DFT results

According to r2SCAN, N in dilute solid solution in monoclinic scandium titanium tantalum carbide (Sc4TiTaC5) (space group #8) has a heat of solution of N on C's site of -3.87 eV, a heat of solution of N on C's site at saturation of 0.13 eV and a change of volume by one atom of N on C's site of -2.4 Å³.